Relaxed structures from a DFT study of interstitial H near the interface of amorphous HfO2 on amorphous SiO2

They can include metastable forms and reference structures, such as a clean host or a free molecule. Learned potentials proposed many of the starting structures, and made any amorphous part.

A periodic cell (HHf80O300Si70, net moment 1 μB), relaxed in HSE06:
451
Lattice="11 11 0 -11 11 0 0 0 24.3671" pbc="T T T"
O 7.02 14.685 0.044
O -3.959 14.689 0.087
Hf -2.966 18.35 0.142
Hf -2.989 7.361 0.154
Hf -7.733 10.759 0.239
Hf 3.36 10.787 0.22
Si -3.013 13.368 0.19
Si 7.994 13.388 0.168
O 0.762 19.675 0.446
O 1.168 3.283 0.56
O 1.207 14.28 0.566
O 0.872 8.782 0.659
Hf -6.694 7.606 0.889
Hf 4.344 7.604 0.903
O -3.988 12.259 0.926
O 7.052 12.274 0.936
O -1.694 2.831 1.054
Hf -0.419 4.655 1.144
O -1.698 13.798 1.076
O -4.788 8.011 1.209
O 6.259 8.035 1.198
Hf -0.412 15.62 1.151
Hf -0.215 21.28 1.242
O -9.441 11.254 1.268
O 1.707 11.302 1.302
O -2.009 8.706 1.416
O -1.947 19.722 1.375
O -2.293 5.838 1.502
Hf -3.742 10.094 1.489
Hf 7.292 10.111 1.466
Hf -0.134 10.494 1.453
O -2.284 16.846 1.503
O 3.541 9.33 1.844
O -7.598 9.28 1.866
O 9.079 11.159 1.937
O -7.055 11.886 1.873
O 4.039 11.935 1.86
O -2.006 11.146 1.994
Hf -8.802 13.111 2.071
Hf 2.29 13.147 2.062
O 0.652 5.905 2.277
O 0.65 16.858 2.293
O 3.437 6.732 2.473
O -6.813 14.383 2.504
O 4.168 14.407 2.534
O 3.447 17.706 2.476
Hf -5.361 12.957 2.694
Hf 5.682 12.982 2.709
O -5.189 10.802 2.925
O 5.877 10.827 2.923
O 0.129 12.33 2.895
O 0.217 20.085 2.929
O 0.224 1.575 2.972
O 0.172 9.172 3.023
O -3.637 14.012 2.972
O 7.408 14.038 2.979
Hf -1.726 1.906 3.072
Hf -1.777 12.885 3.118
O -1.153 4.151 3.217
Hf -3.075 4.989 3.247
Hf 1.609 7.666 3.193
O -1.199 15.122 3.221
Hf -3.12 15.971 3.222
Hf 1.643 18.612 3.239
O -3.488 9.152 3.316
O 7.575 9.153 3.268
O 1.646 3.56 3.411
Hf -1.685 8.315 3.415
O 1.472 14.437 3.4
Hf -1.648 19.27 3.402
Hf -7.296 10.46 3.499
Hf 3.75 10.493 3.481
O -5.041 16.497 3.633
Hf 3.972 5.076 3.663
O -4.995 5.518 3.658
Hf 4.037 16.114 3.697
O -8.454 12.021 3.924
O 2.562 12.047 3.904
Hf 0.416 5.026 4.316
O -2.644 6.7 4.35
O 8.223 11.604 4.315
Hf 0.38 15.977 4.328
O -2.651 17.668 4.33
O -0.08 7.136 4.391
O 2.754 8.812 4.404
O -2.83 11.603 4.381
O -0.075 18.096 4.41
O -8.252 8.762 4.471
O 2.196 6.032 4.602
O -5.646 12.696 4.633
O 5.358 12.722 4.626
O 2.197 16.97 4.593
Hf 6.7 10.095 4.827
Hf -4.342 10.124 4.857
Hf 1.128 2.015 4.981
Hf 1.127 12.971 4.993
O -0.99 2.355 5.173
O -6.332 10.18 5.215
O 4.711 10.184 5.186
O -0.998 13.325 5.164
O 3.893 3.904 5.334
O -1.73 9.118 5.319
O 3.876 14.899 5.325
O -1.706 20.084 5.288
O -3.315 4.459 5.448
O 6.149 8.172 5.387
O -3.357 15.434 5.433
O -4.852 8.191 5.472
O 4.475 6.303 5.578
O 4.491 17.3 5.575
Hf -4.436 6.247 5.725
O -10.699 11.192 5.668
O 0.296 11.171 5.698
Hf -4.465 17.238 5.698
O 1.278 3.903 5.818
O 1.275 14.875 5.814
O -0.789 5.339 6.015
Hf 9.217 11.388 6.045
O -0.828 16.294 6.023
Hf -6.876 8.377 6.137
Hf 4.105 8.386 6.091
Hf -1.789 11.327 6.092
Hf -1.153 7.336 6.214
Hf -1.18 18.297 6.215
Hf -6.539 13.211 6.342
Hf 4.458 13.214 6.346
Hf -1.865 3.66 6.577
Hf 2.769 5.17 6.591
O 7.328 10.701 6.642
O 2.427 12.642 6.623
O -8.56 12.662 6.618
Hf -1.926 14.618 6.566
Hf 2.755 16.15 6.588
O -3.698 10.655 6.706
O -2.916 6.812 7.076
O 0.478 8.077 7.135
O 8.407 12.879 7.125
O -2.963 17.824 7.076
O 0.454 19.057 7.11
Hf 0.884 10.117 7.246
O -2.611 12.831 7.162
Hf 0.817 21.097 7.215
O 2.817 9.713 7.296
O -8.24 9.695 7.363
O 3.183 7.021 7.479
O -6.119 11.567 7.542
O 4.921 11.607 7.519
O 3.179 18.011 7.462
O -5.075 13.881 7.604
O 5.922 13.947 7.579
O 9.813 10.358 7.738
O 5.134 8.738 7.8
O -1.167 10.316 7.775
O 3.438 3.698 7.948
O -5.924 8.762 7.897
O 0.036 3.069 8.034
O 1.269 5.512 8.035
O 0.045 14.049 8.029
O 3.43 14.683 7.951
O 1.254 16.535 8.011
O -5.133 5.793 8.064
O -5.151 16.752 8.066
Hf -4.231 11.973 8.232
Hf 6.802 12.05 8.179
Hf 1.853 2.259 8.496
O -2.163 4.28 8.492
Hf 1.871 13.226 8.526
O -2.185 15.284 8.462
O -10.103 11.481 8.677
O 0.891 11.467 8.722
Hf 1.651 7.418 8.787
Hf 1.675 18.443 8.764
Hf 4.182 10.248 8.941
Hf -6.979 10.337 8.95
Hf -3.183 6.057 8.964
Hf -3.227 17.047 8.967
Hf -5.875 15.005 9.25
Hf -0.164 15.645 9.211
O -1.214 17.516 9.24
Hf -0.155 4.646 9.263
O -1.175 6.517 9.262
Hf -6.089 7.371 9.326
Hf 4.854 7.385 9.269
Hf 5.132 15.019 9.25
O 6.293 10.528 9.478
O -7.67 12.273 9.523
O 3.146 8.5 9.609
O 0.419 8.939 9.632
O -4.915 10.452 9.598
O 3.337 12.208 9.556
O 8.494 12.204 9.622
O 0.426 19.967 9.561
O -7.808 8.478 9.668
Hf -0.892 10.788 9.747
Hf 10.105 10.86 9.707
O -2.57 12.102 9.651
O -4.064 7.619 9.798
O 6.837 7.534 9.945
O 3.858 16.763 9.935
O 3.8 5.766 9.966
O 5.986 13.229 10.042
O -5.029 13.201 10.059
O -4.108 4.647 10.19
O -4.105 15.606 10.184
O 1.415 3.554 10.313
O 1.413 14.55 10.272
O 1.083 6.26 10.506
O 1.088 17.302 10.474
O 9.036 9.301 10.569
Hf -3.018 13.887 10.581
Hf 7.991 13.929 10.592
O -1.935 9.262 10.678
O -1.134 3.706 10.918
Hf -0.586 7.668 10.921
Hf 7.059 9.383 10.891
O -1.153 14.701 10.868
Hf -0.583 18.704 10.858
Hf -3.948 9.353 10.992
O -6.996 14.628 11.041
O 3.98 14.614 11.037
O -0.14 0.908 11.157
O 4.164 10.48 11.248
O -0.193 11.91 11.179
O -5.878 8.327 11.29
O -7.109 10.571 11.28
Hf 2.6 5.048 11.439
Hf 4.189 12.649 11.397
Hf -6.799 12.651 11.404
Hf 2.617 16.089 11.454
O 4.716 7.944 11.62
O -2.06 6.595 11.84
Hf 0.29 13.644 11.843
Hf 0.296 2.616 11.918
O -2.028 17.667 11.855
H 4.436 7.135 12.125
Si -6.819 9.289 12.215
O 7.294 10.824 12.189
O -3.657 10.868 12.186
Si 4.094 9.31 12.338
O 2.37 12.752 12.394
O -8.616 12.874 12.379
O -3.148 13.418 12.44
O 7.875 13.374 12.432
O 0.341 7.785 12.632
O 0.338 18.953 12.55
O 7.207 8.177 12.945
O -5.56 12.545 12.916
O 5.441 12.548 12.908
O 1.077 15.392 12.903
O 1.044 4.351 13.032
O 3.578 6.008 12.986
O -3.743 8.163 12.951
O -8.069 8.69 13.04
Si 6.996 12.15 13.049
O 3.52 16.894 13.025
O 2.716 8.958 13.058
Si -3.997 12.173 13.057
Si -2.648 6.966 13.27
Si -2.617 18.06 13.278
O -5.779 9.709 13.421
O 5.168 9.687 13.504
O 0.342 1.946 13.815
O 0.319 13.165 13.797
Si -9.149 12.409 13.873
Si 1.759 12.466 13.902
O -9.096 10.832 14.006
O -3.328 5.743 14.067
Si -4.808 8.643 14.136
O -3.285 16.857 14.117
Si 0.042 18.609 14.088
Si 0.003 7.524 14.175
Si 6.202 8.657 14.178
O 1.495 10.926 14.171
O -1.35 15.172 14.221
O -1.605 7.668 14.293
O -1.563 18.805 14.263
O -1.345 4.144 14.406
Si 4.339 6.059 14.42
O -5.597 7.28 14.418
Si -8.719 9.338 14.392
Si 0.256 15.537 14.363
Si 4.353 17.024 14.395
Si 0.26 4.523 14.496
O 5.393 7.308 14.522
Si 2.051 9.47 14.453
O -3.546 11.914 14.586
O 7.452 11.898 14.581
O -5.951 15.616 14.605
O 5.056 15.578 14.648
O 0.407 17.132 14.567
O 0.431 6.1 14.756
O -8.168 13.079 14.943
O 0.962 19.611 14.947
O 0.826 8.611 15.02
O 2.798 13.054 14.961
Si -2.577 15.777 15.103
Si -2.638 4.774 15.179
O -3.908 9.362 15.266
O 7.141 9.371 15.279
O -7.644 9.335 15.595
O 3.21 9.476 15.554
Si -3.349 10.838 15.748
Si 7.784 10.832 15.722
O -3.766 14.843 15.722
O -3.789 3.792 15.791
O 3.446 6.29 15.764
O 0.722 14.943 15.796
O 3.544 17.315 15.786
O 0.753 3.851 15.88
Si -5.373 14.928 15.961
Si 5.594 14.869 16.01
O 9.358 10.916 16.139
O -1.821 10.914 16.305
O 4.93 13.417 16.323
O -5.991 13.465 16.261
O -2.057 5.642 16.415
Si -7.521 12.983 16.415
O -1.849 16.452 16.374
Si 3.371 13.001 16.471
O 0.266 12.506 16.832
O 0.441 1.387 16.877
O -4.258 11.228 17.016
O -7.727 11.517 17.021
Si -7.619 9.927 17.092
Si 3.381 10.002 17.06
O 7.081 11.224 17.112
O 3.065 11.57 17.134
Si 0.866 14.014 17.102
Si 0.99 2.91 17.163
Si 4.143 6.176 17.234
O -5.93 15.835 17.205
Si 4.318 17.213 17.216
O 5.052 15.76 17.265
O 2.593 2.922 17.392
O -5.422 7.216 17.384
O 4.917 9.897 17.403
Si 10.105 11.621 17.405
O 2.464 13.99 17.378
Si -1.003 11.705 17.467
O 5.181 7.364 17.573
O -6.218 9.645 17.782
Si -2.122 16.73 17.931
Si -2.008 5.748 18.018
O -8.671 9.143 18.029
O 2.505 9.081 18.038
Si 6.233 10.347 18.14
O -3.482 17.522 18.06
O -1.744 1.77 18.198
Si -4.836 10.311 18.189
O -1.885 12.845 18.232
O 3.008 6.415 18.364
O 0.111 14.532 18.447
O 3.261 17.61 18.366
O 0.273 3.394 18.536
O -0.672 6.515 18.498
O -3.905 9.036 18.534
O 10.404 10.507 18.544
O -0.914 17.601 18.513
O -3.222 6.558 18.621
Si 6.399 7.476 18.626
O 6.967 8.985 18.611
O -0.578 10.666 18.637
O -2.171 4.286 18.655
Si -4.468 7.52 18.651
O -2.339 15.366 18.756
Si -1.234 3.057 19.046
Si 2.649 7.849 19.078
Si -1.351 14.142 19.054
Si 2.595 18.92 19.07
O 5.952 11.245 19.435
O -5.028 11.228 19.482
O 1.204 18.477 19.672
O 1.26 7.666 19.815
Si -0.278 7.25 19.881
Si -0.347 18.21 19.883
O 5.978 7.023 20.126
O -5.193 7.227 20.061
Si -1.09 10.223 20.115
Si 9.913 10.201 20.06
O 3.747 8.311 20.186
O -1.107 8.614 20.168
O -7.469 8.44 20.301
O 8.427 10.763 20.334
O -1.076 19.605 20.266
O -2.575 10.77 20.423
Si 7.014 11.482 20.616
O -1.344 2.852 20.66
Si -3.99 11.491 20.673
O -1.362 13.892 20.666
O -3.817 13.078 20.799
O 7.192 13.065 20.772
O -0.501 6.215 21.112
Si 4.783 7.489 21.121
Si -6.345 7.601 21.118
O 10.917 10.942 21.098
O -0.559 17.144 21.089
O -0.107 10.874 21.23
Si -2.666 2.838 21.604
Si -2.672 13.849 21.629
O 3.952 6.24 21.713
O 3.91 17.288 21.694
O -3.224 4.305 21.965
O -4.678 10.943 22.012
O 6.355 10.898 21.951
O -3.228 15.313 22.003
O 5.441 8.442 22.273
O -5.63 8.491 22.285
O 1.023 18.498 22.538
O 0.985 1.874 22.58
Si -10.573 11.337 22.571
O 0.999 12.875 22.6
O 5.183 15.233 22.647
Si -0.348 17.57 22.643
Si -0.361 6.63 22.674
O 0.995 7.569 22.689
Si 0.434 11.34 22.671
O -5.814 15.193 22.707
O 2.58 4.107 22.789
O 2.58 15.125 22.767
Si 3.869 5.122 22.896
O -9.278 10.282 22.896
Si 3.862 16.151 22.859
Si -4.898 9.735 23.023
Si 6.163 9.709 22.988
O 1.743 10.306 22.994
O -2.473 13.05 23.043
O 8.528 13.052 23.026
Si -4.326 4.625 23.12
O -1.619 7.48 23.142
O -1.588 18.436 23.136
Si -4.326 15.614 23.162
Si 1.94 2.807 23.518
O -4.222 6.149 23.547
Si 1.97 13.818 23.511
Si 1.588 19.671 23.457
Si 1.6 8.715 23.61
O -4.234 17.145 23.573
O -0.249 5.379 23.702
O -0.222 16.346 23.703
O -7.837 8.621 23.831
O 7.529 9.344 23.777
O -3.532 9.35 23.804
O 10.424 11.001 23.756
O 3.203 8.628 23.857
O -0.522 11.061 23.91
O -7.95 12.799 24.135
O 3.111 12.833 24.109
O 5.3 10.305 24.235
O 3.919 5.918 24.289
O -5.781 10.287 24.277
O 3.917 16.927 24.266

A periodic cell (HHf80O300Si70, charge -1), relaxed in HSE06:
451
Lattice="11 11 0 -11 11 0 0 0 24.3671" pbc="T T T"
Hf -2.999 7.358 0.141
O -3.977 14.647 0.075
O 7.046 14.644 0.095
Hf -2.988 18.373 0.146
Si 8.03 13.342 0.185
Si -2.964 13.365 0.166
Hf -7.734 10.729 0.28
Hf 3.239 10.744 0.293
O 0.797 8.614 0.474
O 0.793 19.621 0.501
O 1.156 3.292 0.574
O 1.134 14.301 0.562
Hf 4.311 7.587 0.941
O -3.9 12.207 0.881
O 7.083 12.199 0.908
Hf -6.687 7.572 0.952
O -1.663 2.801 1.064
Hf -0.424 4.668 1.144
O -1.666 13.821 1.061
Hf -0.423 15.702 1.131
O -4.771 8.043 1.236
Hf -0.213 10.203 1.225
O -2.301 5.759 1.343
O 6.223 8.057 1.258
O -9.465 11.233 1.344
O -2.307 16.748 1.331
Hf -0.208 21.213 1.273
O -1.965 8.69 1.426
O 1.493 11.262 1.358
Hf -3.649 10.114 1.512
O -1.973 19.673 1.464
Hf 7.347 10.09 1.552
O -7.536 9.288 1.879
O 3.428 9.286 1.881
O -7.047 11.861 1.883
O 3.928 11.857 1.903
O -1.829 11.183 1.998
O 9.141 11.166 2.002
Hf -8.771 13.138 2.08
Hf 2.237 13.188 2.098
O 0.561 5.952 2.337
O 0.521 17.006 2.334
O -6.818 14.316 2.413
O 4.237 14.296 2.402
O 3.374 6.705 2.487
O 3.37 17.717 2.503
Hf -5.332 12.928 2.64
Hf 5.681 12.902 2.658
O -5.126 10.818 2.883
O 5.843 10.788 2.894
O -3.58 13.924 2.916
O 7.413 13.93 2.918
O 0.285 1.731 3.032
Hf -3.199 4.916 3.032
O 0.204 9.084 2.973
Hf -3.192 15.919 3.031
O 0.203 20.101 3.014
Hf -1.69 1.923 3.125
O 0.323 12.85 3.108
Hf -1.681 12.936 3.124
O -1.202 4.172 3.2
O 1.914 14.893 3.214
O -1.201 15.177 3.213
Hf 1.632 7.625 3.294
O -3.36 9.248 3.345
Hf 1.631 18.64 3.332
O 1.797 3.711 3.373
O -5.127 5.454 3.444
O 7.656 9.273 3.406
O -5.136 16.422 3.43
Hf -1.632 8.282 3.527
Hf -7.3 10.485 3.524
Hf 3.661 10.493 3.53
Hf 3.839 4.961 3.587
Hf 3.787 15.932 3.554
Hf -1.619 19.289 3.609
O -8.415 12.088 3.954
O 2.576 12.129 3.98
O -2.792 17.655 4.037
O -2.765 6.649 4.051
Hf 0.353 16.06 4.338
Hf 0.337 5.047 4.352
O -2.718 11.612 4.386
O 8.268 11.628 4.403
O -8.254 8.847 4.497
O 2.729 8.825 4.475
O 2.169 6.039 4.639
O -0.107 7.116 4.558
O -5.593 12.721 4.587
O 5.43 12.693 4.615
O -0.074 18.117 4.597
O 2.186 17.061 4.671
Hf -4.306 10.209 4.84
Hf 6.655 10.234 4.868
Hf 1.134 2.067 5.006
Hf 1.111 12.983 5.115
O -1.006 2.426 5.198
O -3.451 4.437 5.248
O -6.29 10.25 5.195
O 4.66 10.252 5.203
O -1.032 13.371 5.236
O -3.455 15.438 5.239
O 3.897 3.926 5.316
O 6.128 8.292 5.343
O 3.933 14.96 5.318
Hf -4.467 6.324 5.361
O -4.835 8.283 5.357
Hf -4.444 17.342 5.387
O -1.719 8.968 5.455
O -1.687 19.952 5.532
O 4.527 6.339 5.586
O -10.705 11.246 5.622
O 0.311 11.19 5.748
O 1.295 14.908 5.718
O 4.54 17.37 5.666
O 1.269 3.941 5.807
O -0.895 5.3 6.049
O -0.892 16.281 6.047
Hf 4.136 8.428 6.14
Hf -6.821 8.439 6.187
Hf -1.765 11.4 6.154
Hf 9.245 11.381 6.151
Hf -6.525 13.225 6.29
Hf 4.49 13.256 6.312
Hf -2.096 3.685 6.47
Hf -1.15 7.28 6.48
Hf -2.108 14.691 6.469
Hf 2.786 5.22 6.594
O -8.546 12.681 6.619
Hf 2.811 16.258 6.608
Hf -1.119 18.245 6.62
O -3.654 10.679 6.698
O 7.361 10.666 6.718
O 2.491 12.714 6.67
O -3.134 6.648 6.965
O -3.145 17.655 6.963
Hf -9.994 10.17 7.118
O 0.544 8.065 7.214
O 2.858 9.838 7.225
O -8.058 9.865 7.19
O -2.61 12.873 7.195
O 8.403 12.867 7.174
Hf 0.908 10.082 7.289
O 0.604 19.192 7.274
O 3.17 7.075 7.477
O -6.061 11.631 7.495
O 4.934 11.629 7.484
O -5.027 13.913 7.529
O 5.976 13.913 7.569
O 3.186 18.089 7.557
O -1.124 10.365 7.81
O 9.99 10.394 7.797
O 3.45 3.732 7.929
O -5.878 8.777 7.934
O 5.093 8.791 7.872
O 1.239 16.569 7.93
O 1.256 5.53 7.993
O 0.115 13.999 8.006
O 3.454 14.762 7.957
O 0.075 2.985 8.065
Hf -4.198 11.986 8.236
Hf 6.805 11.999 8.239
O -2.19 4.296 8.392
O 5.658 5.756 8.411
O -2.189 15.289 8.401
Hf 1.882 2.268 8.531
O -5.418 5.755 8.468
Hf 1.903 13.313 8.58
O -9.849 11.346 8.734
O -1.25 17.684 8.704
O 1.043 11.433 8.774
Hf -3.34 6.025 8.931
Hf 1.738 7.365 8.937
Hf -6.968 10.458 8.925
Hf 4.035 10.452 8.912
O -1.303 6.618 8.991
Hf -3.244 17.073 8.993
Hf 1.65 18.395 8.972
Hf -0.211 4.642 9.141
Hf -0.223 15.642 9.09
Hf -5.806 14.906 9.184
Hf 4.826 7.456 9.327
Hf 5.158 14.899 9.277
Hf -6.24 7.447 9.379
O 6.063 10.495 9.529
O -7.538 12.428 9.537
O 3.139 8.725 9.582
O -7.896 8.768 9.578
O 0.425 8.91 9.649
O -4.893 10.479 9.55
O 8.467 12.024 9.648
O -2.518 12.051 9.645
O 3.456 12.387 9.557
O 6.855 7.688 9.72
O -4.121 7.622 9.808
Hf 10.238 10.668 9.777
Hf -0.818 10.781 9.783
O 3.325 6.202 10.005
O -4.969 13.161 10.04
O 0.42 19.845 9.972
O 6.043 13.165 10.068
O -4.029 15.495 10.122
O 3.19 17.3 10.137
O -4.021 4.528 10.18
O 1.428 3.563 10.283
O 1.399 14.592 10.319
O 0.617 17.116 10.35
O 0.806 6.167 10.469
O 9.028 9.229 10.608
O -1.956 9.289 10.642
Hf -2.944 13.828 10.573
Hf 8.048 13.816 10.579
O -1.14 3.723 10.827
Hf -0.691 7.63 10.821
O -1.131 14.681 10.818
Hf -3.957 9.387 10.941
Hf 7.055 9.415 10.899
O -6.957 14.811 10.96
O 4.024 14.808 10.964
O -0.118 0.956 11.085
O -0.163 11.928 11.199
O -2.354 17.352 11.239
Hf -0.663 18.596 11.166
O -5.916 8.436 11.279
O 5.074 8.423 11.251
O -6.999 10.746 11.302
O 3.973 10.727 11.393
Hf -6.784 12.801 11.449
Hf 2.522 5.126 11.46
Hf 4.204 12.822 11.473
Hf 2.282 16.364 11.638
Hf 0.284 2.672 11.846
O -2.128 6.601 11.814
Hf 0.305 13.659 11.89
H -4.726 16.847 12.008
Si -6.781 9.443 12.215
O -3.709 10.889 12.179
O 7.273 10.87 12.171
Si 4.225 9.391 12.251
O -8.61 12.921 12.403
O 2.386 12.984 12.413
O 7.96 13.372 12.449
Si -3.456 17.411 12.45
O 0.326 7.854 12.481
O -3.061 13.41 12.453
O 1.067 17.962 12.459
O 7.282 8.048 12.72
O 1.022 4.408 12.944
O -3.788 8.193 12.945
O -8.096 8.879 12.925
O -5.511 12.676 12.932
O 5.493 12.676 12.95
O 3.459 5.957 13.022
O 2.948 8.775 13.035
Si -3.97 12.205 13.065
Si 7.026 12.184 13.057
O 0.871 15.351 13.112
O 3.508 16.927 13.104
O -1.015 19.016 13.095
Si -2.656 7.033 13.254
O 5.297 9.634 13.482
O -5.781 9.774 13.474
O 0.289 2.05 13.761
O 0.328 12.962 13.819
Si 0.267 18.362 13.823
Si -9.242 12.429 13.856
Si 1.845 12.482 13.896
O -3.077 16.727 13.851
Si 0.039 7.621 14.037
Si 6.348 8.533 14.013
O -9.376 10.848 13.961
O 1.967 10.911 14.023
O -3.317 5.85 14.124
O -1.342 4.211 14.245
O -1.569 7.774 14.201
Si -4.805 8.697 14.162
O 5.555 7.165 14.346
Si -8.786 9.409 14.293
Si 0.249 4.607 14.398
Si 4.341 6.051 14.354
Si 2.274 9.398 14.38
Si 4.356 17.077 14.441
O -5.625 7.364 14.517
O 0.439 6.188 14.631
O -3.533 11.924 14.597
O 7.491 11.861 14.568
O -1.428 14.957 14.645
Si 0.118 15.489 14.584
O -6.071 15.553 14.608
O 5.125 15.661 14.653
O 1.041 19.431 14.738
O 0.019 17.095 14.771
O 0.908 8.7 14.851
O -8.246 12.978 14.977
O 2.824 13.148 14.977
Si -2.584 4.795 15.116
O 7.326 9.228 15.098
Si -2.694 15.833 15.144
O -3.842 9.391 15.267
O -7.732 9.491 15.495
O 3.295 9.332 15.627
Si 7.731 10.723 15.658
Si -3.192 10.842 15.72
O -3.892 14.895 15.731
O -3.723 3.822 15.755
O 0.731 3.945 15.791
O 3.587 6.438 15.751
O 3.492 17.285 15.818
O 0.789 14.928 15.943
Si -5.497 14.88 15.972
Si 5.668 14.932 15.988
O -1.614 10.926 16.13
O 9.235 10.866 16.26
O -6.095 13.402 16.3
O 5.037 13.469 16.271
O -1.871 5.514 16.371
Si 3.502 13.006 16.43
O -2.286 16.829 16.361
Si -7.643 12.952 16.47
O 0.277 1.496 16.786
O 6.758 11.027 16.898
O 0.465 12.419 16.875
Si -7.583 9.964 17.019
O 3.322 11.532 17.023
Si 0.873 2.997 17.084
Si 3.373 9.941 17.11
O -3.879 11.215 17.125
Si 4.314 6.256 17.194
O -7.928 11.525 17.151
Si 1.021 13.935 17.192
O -6.06 15.757 17.227
O 5.13 15.819 17.256
Si 4.193 17.151 17.273
O 2.465 2.955 17.375
O 5.635 7.165 17.411
O -6.046 9.892 17.374
Si -0.866 11.633 17.395
Si 10.023 11.679 17.418
O 2.623 13.928 17.432
O -5.784 7.356 17.607
O 4.768 9.594 17.797
Si -2.107 5.728 17.942
O -8.439 9.007 17.982
Si -2.063 16.783 17.954
O 2.314 9.211 18.089
Si -4.749 10.349 18.143
O -3.443 6.535 18.16
Si 6.177 10.24 18.152
O -1.721 12.761 18.205
O 9.13 12.805 18.201
O 3.258 6.682 18.335
O 0.116 3.498 18.433
O 3.063 17.36 18.415
O -0.705 17.528 18.414
O -0.869 6.565 18.512
O -0.56 10.516 18.533
O -2.143 15.266 18.462
O 7.077 8.979 18.612
O 10.472 10.636 18.573
O 0.304 14.39 18.574
O -2.331 4.333 18.711
Si -4.587 7.481 18.678
Si 6.527 7.46 18.724
O -4.032 8.994 18.659
O -3.22 17.503 18.767
Si -1.35 3.108 19.025
Si -1.23 14.08 19.008
Si 2.594 7.961 19.094
Si 2.66 18.808 19.067
O -5.035 11.261 19.429
O 6.046 11.266 19.372
O 1.209 7.487 19.688
O 1.237 18.634 19.734
Si -0.303 18.233 19.813
Si -0.344 7.215 19.878
Si -1.068 10.21 20.042
O 5.752 7.156 20.1
Si 9.953 10.213 20.051
O -1.108 19.607 20.121
O -5.04 7.021 20.165
O -7.293 8.289 20.219
O -1.09 8.61 20.23
O 3.523 8.435 20.349
O -2.543 10.801 20.318
O 8.488 10.805 20.36
O -1.37 2.877 20.641
Si -3.97 11.491 20.611
Si 7.049 11.477 20.604
O -1.385 13.946 20.624
O -3.815 13.077 20.786
O 7.181 13.062 20.803
O -0.555 17.2 21.045
O -0.582 6.165 21.093
O -0.055 10.917 21.098
O -0.031 21.855 21.141
Si -6.239 7.484 21.153
Si 4.629 7.574 21.17
Si -2.667 2.835 21.621
Si -2.678 13.874 21.6
O 3.87 6.271 21.755
O 3.948 17.232 21.766
O -4.612 10.887 21.943
O 6.367 10.853 21.906
O -3.229 4.294 22.013
O -3.256 15.325 21.997
O -5.572 8.447 22.286
O 5.386 8.449 22.32
O 1.002 7.532 22.516
O 0.997 18.541 22.531
O 0.974 1.838 22.613
Si -0.363 6.599 22.642
Si -10.561 11.291 22.613
Si 0.427 11.305 22.583
O 0.976 12.846 22.603
Si -0.371 17.611 22.609
O -5.833 15.217 22.701
O 5.185 15.167 22.728
O 2.571 4.084 22.801
O 2.582 15.08 22.804
Si 3.839 5.126 22.915
O 1.729 10.265 22.943
Si 3.869 16.094 22.933
Si -4.883 9.734 23.001
Si 6.091 9.743 23.009
O -9.251 10.26 22.969
O 8.558 13.04 23.032
O -2.43 13.084 23.012
O -1.608 7.458 23.146
O -1.625 18.461 23.118
Si -4.325 4.589 23.178
Si -4.344 15.616 23.172
Si 1.922 2.794 23.543
Si 1.612 8.642 23.476
Si 1.911 13.799 23.546
Si 1.61 19.637 23.504
O -4.25 6.123 23.586
O -4.26 17.14 23.612
O -0.189 5.379 23.69
O -0.595 10.938 23.744
O -0.205 16.39 23.662
O -3.531 9.368 23.828
O 7.442 9.376 23.843
O 10.424 10.938 23.783
O -7.818 8.553 23.868
O 3.178 8.573 23.859
O -5.824 10.343 24.168
O 5.14 10.377 24.152
O -7.981 12.793 24.192
O 3.004 12.803 24.211
O 3.902 5.894 24.326
O 3.921 16.87 24.34
